DFT results

[r2SCAN meta-GGA] Ta3Ag2Au (C2/m): incompressibility = 185 GPa
[PET-MAD-S 1.6 (machine-learned potential)] Hf2ZrTiN2 (Amm2, no. 38) (remark: without LO-TO splitting): highest-frequency Γ mode without LO–TO splitting = 579 cm^-1
[DFT-LDA] InGaMgO4 (Imma, no. 74): hole conductivity effective mass (directional harmonic mean) = 1.306 m_e
[HSE06 hybrid DFT] Ba2TlSbO6 (I4/m, no. 87), at 4 GPa (remark: without LO-TO splitting): highest-frequency Γ mode without LO–TO splitting = 759 cm^-1
[r2SCAN50] CdSn4S2Se3 (R3m, no. 160): calculated band gap = 2.94 eV
[HSE06+D3] hafnium trisulfide (HfS3) (P21/m, no. 11): mean atomic volume = 20.6 Å³/atom
[r2SCAN meta-GGA] Co3Si (Pm-3m): cell parameter a = 3.515 angstrom, calculated density = 7.832 g/cm^3, ⟨d_NN⟩ = 2.486 angstrom, average distance between Si and its 12 nearest neighbours = 2.486 angstrom
[optB88-vdW] NbSb (P213, no. 198): mean atomic volume = 20.8 Å³/atom
[r2SCANh] CdGa4Sb4Se (R3m): calculated band gap = 0.83 eV
[GGA-PBEsol] Na3AlP2 (Ibam, no. 72) (remark: without LO-TO splitting): highest-frequency Γ mode without LO–TO splitting = 405 cm^-1
[DFT-LDA] Ir2In2B (Immm, no. 71): mean atomic volume = 15.4 Å³/atom
[PET-MAD-S 1.6 (machine-learned potential)] TiPd2Sn (I4/mmm, no. 139): frequency of the lowest Γ-point optical mode (negative values denote imaginary frequencies) = 99.11 cm^-1
[r2SCAN meta-GGA] MoN (P63/mmc), +2.4% biaxial strain in the (10-10) plane: lattice constant c = 11.66 angstrom, calculated density = 8.847 g/cm^3, ⟨d_NN⟩ = 2.163 angstrom, shortest Mo–neighbor distance in the first coordination shell = 2.138 angstrom, maximum first-shell bond length around molybdenum = 2.254 angstrom, relative change in the (10-10) interplanar spacing = -1.457 % [experiment: unstrained MoN (phase not stated): density = 9180 kg/m³]
[r2SCAN meta-GGA] monoclinic Pt3Si: formation energy = -0.53 eV per atom [experiment: Pt3Si (phase not stated): formation enthalpy = -211 kJ/mol, or -0.546 eV/atom (298 K)]
[r2SCAN+D3(BJ)] VF2Cl2 (P2/c, no. 13), at 3 GPa: net spin moment = 0.20 μB/atom
[SevenNet-0 (machine-learned potential)] RbOsF6 (R-3): incompressibility = 13 GPa
[PET-OMAD-S (machine-learned potential)] TiOsTe (F-43m, no. 216): longitudinal wave velocity of the polycrystalline aggregate = 4.657 km s⁻¹, transverse acoustic velocity v_T in polycrystalline form = 1.775 km s⁻¹, Debye temperature derived from elastic moduli = 224.1 K
[GGA-PBEsol] PbSn5Se6 (C2/m, no. 12), +2.4% shear strain between [001] and [010] (remark: without LO-TO splitting): highest-frequency Γ mode without LO–TO splitting = 145 cm^-1
[PET-OMat-S (machine-learned potential)] AlInSbBi (Pmm2, no. 25): mean atomic volume = 34.9 Å³/atom
[AM05] TiTaMnPt (F-43m, no. 216): calculated band gap = 0.00 eV
[HSE06 hybrid DFT] sodium carbide (NaC) (P-62m, no. 189): calculated min. direct gap = 4.513 eV
[HSE06 hybrid DFT] Ta4Pt (Fmmm, no. 69): formation energy = -0.28 eV per atom
[r2SCAN meta-GGA] Ba2InBiO6 (R-3, no. 148): mean atomic volume = 15.2 Å³/atom
[PET-OMat-S (machine-learned potential)] InGa3AsSb3 (R3m, no. 160), -4.5% biaxial strain in the (0001) plane: frequency of the lowest Γ-point optical mode (negative values denote imaginary frequencies) = 11.49 cm^-1